DFT results

HfZrSnS6 (Cm, monoclinic) ((001) in-plane biaxial strain of +1%) was studied in vdW-DF3-opt1, where its atomic volume equals 23 A^3/atom. Within SevenNet-l3i5 (machine-learned potential), RbMgTlF4 (I4mm, tetragonal) is found to have an atomic volume of 17 A^3/atom. Cs2SrMgBr6 (Fm-3m, cubic) was studied in MS0, where its atomic volume equals 37 A^3/atom. Within DFT (PBEsol), Ta2Zr (C2/m, monoclinic) is found to have an atomic volume of 19 A^3/atom. MgZrN2 (R-3m) (at 10 GPa) was studied in PET-OMat-S (machine-learned potential), where its atomic volume equals 11 A^3/atom. PtSnSeS2 (C2/m) was studied in r²SCAN+rVV10, where its atomic volume equals 25 A^3/atom. B7NSb6 (R3, rhombohedral) was studied in r2SCAN meta-GGA, where its atomic volume equals 16 A^3/atom. HfRuN2 (Pmma, orthorhombic) was studied in r2SCAN meta-GGA, where its atomic volume equals 11 A^3/atom. Within r²SCAN+D3(BJ), Pt3S4Se2 (C2/m, monoclinic) is found to have an atomic volume of 20 A^3/atom. Within r²SCAN+SOC, TaRu3 (P63/mmc, hexagonal) is found to have an atomic volume of 15 A^3/atom. CaCo2As2 (P-3m1, trigonal) was studied in MS-B86bl, where its atomic volume equals 18 A^3/atom. Within r2SCAN meta-GGA, MgV2S6 (C2/m, monoclinic) ((001) in-plane biaxial strain of +3%) is found to have an atomic volume of 24 A^3/atom.